## Yb₅Sn₃ intermetallic (I4/mcm)
DFT (r2SCAN) results
5d orbital population per Yb atom (occupied states): 1.6
occupied Yb 5d band center relative to the Fermi level: -2.54 eV
4f orbital population per Yb atom (occupied states): 13.8
occupied Yb 4f band center relative to the Fermi level: -0.33 eV
5s orbital population per Sn atom (occupied states): 1.2
occupied Sn 5s band center relative to the Fermi level: -7.34 eV

## delta-WO₃
DFT (r2SCAN) results
5d orbital population per W atom (occupied states): 3.0
VBM-referenced center of mass of the occupied W 5d partial DOS: -4.31 eV
2p orbital population per O atom (occupied states): 4.8
VBM-referenced center of mass of the occupied O 2p partial DOS: -2.65 eV

## AgGaMo2O8 (P-3m1)
DFT (r2SCAN) results
ΔE(VB1–VB2): 0.00 eV

## La3Ru (Pnma)
DFT (r2SCAN) results
G-modulus: 13.1 GPa
Young's modulus E: 35.1 GPa
Poisson's ratio σ: 0.34
mass per unit volume: 6.90 g/cm^3
bulk modulus: 37.5 GPa
Ranganathan–Ostoja-Starzewski anisotropy index: 0.21

## calcium gold antimonide Ca₃Au₄Sb₂ (C2/m)
DFT (r2SCAN) results
main component Vzz of the EFG tensor at Sb: -19.6 ×10²¹ V/m²
asymmetry parameter η of the Sb EFG tensor: 0.39
unsigned quadrupole coupling constant (QCC) of Sb: 258 MHz
highest Sb NQR frequency: 75.2 MHz

## Sr₂PtCu₃Ga₄ intermetallic (P4̄m2)
DFT (r2SCAN) results
mean Bader charge on strontium atoms: 1.38 e
mean Bader charge on platinum atoms: -1.20 e
mean Bader charge on copper atoms: -0.45 e
mean Bader charge on gallium atoms: -0.05 e

## iron gold bromide FeAuBr₄ (P4̄2c)
r2SCAN+U+rVV10 results
calculated band-gap energy: 1.28 eV

## lanthanum platinum gold silicide LaPt₂AuSi (P4/nmm)
DFT (r2SCAN) results
density of states at the Fermi level with spin-orbit coupling: 0.49 per eV per atom